formula  symmetry  functional  n(La 5d) per atom summed over filled states  mean energy of the filled lanthanum 5d states measured from the Fermi level [eV]  n(La 4f) per atom summed over filled states  mean energy of the filled lanthanum 4f states measured from the Fermi level [eV]  n(Y 4d) per atom summed over filled states  mean energy of the filled yttrium 4d states measured from the Fermi level [eV]
cubic Au3Y2La2  I2_13  r²SCAN  2.4  -2.07  0.2  -1.96  1.9  -2.04